DFT results

Within harmonic transition-state theory on optB88-vdW//rev-vdW-DF2, the N<sub>2</sub>H<sub>4</sub> + F → NH<sub>2</sub>NH + HF reaction with all species adsorbed on Rh(111) (remark: the same calculation in rev-vdW-DF2 missed its lab check on barriers; a lower minimum than the products' lies just after the saddle) is found to have a log10 of the reverse rate coefficient in s⁻¹ per surface site at 300 °C, for unit coverages of the reacting species of 9.9.
the reaction HCl* → Cl* + H* on Ni/Si-terminated NiSi(010) (axes b < a < c) was studied in harmonic transition-state theory on RPBE//rev-vdW-DF2, where its log10 of the reverse rate coefficient in s⁻¹ per surface site at 300 °C, for unit coverages of the reacting species equals -0.3 and its log10 of the reaction probability per incident gas molecule at 300 °C equals -4.4.